DFT results

Cs3F2Br (P-3m1, trigonal), -4.5% (10-10) biaxial strain, out-of-plane dimension fixed
functional: r2SCAN
mean distance to the nearest neighbour: 3.014 Å
shortest distance from Cs to its first shell of neighbours: 2.929 Å
longest distance from Cs to its first shell of neighbours: 3.022 Å

Rh2PtAl3 (P4/mmm)
functional: optB88-vdW
density of states within about 0.4 eV of the Fermi level: 0.434 states/eV per atom

spinel Sn3N4 (Fd-3m)
functional: r2SCAN
remark: without LO-TO splitting
top optical phonon: 740 cm-1

Rb2PbCd2Se4 (C2/m)
functional: PBEsol
remark: without LO-TO splitting
top optical phonon: 198 cm-1

TiPtNiZn (I-4m2, tetragonal), -1.5% [100] uniaxial strain
functional: HSE06
volume: 13.5 Å³/atom

BaSr3Zn4O8 (Pm, monoclinic)
functional: r2SCAN
energy of formation: -2.30 eV/atom

MgZnSi2O6 (I222, orthorhombic)
functional: r2SCAN
hole mass (harmonic mean over directions): 2.455 m_e
highest zone-centre vibration of the computed cell: 1129 cm⁻¹
energy of mixing from ZnSiO3 and MgSiO3 in the Ibam structure: -3.148 meV/atom

lithium orthoniobate (I4/mmm, tetragonal), at a pressure of 1.5 GPa
functional: r2SCAN
lowest optical phonon at the zone centre (negative if imaginary): -122.3 cm⁻¹
mean electronic relative permittivity: 4.529
long-wavelength refractive index (mean over directions): 2.128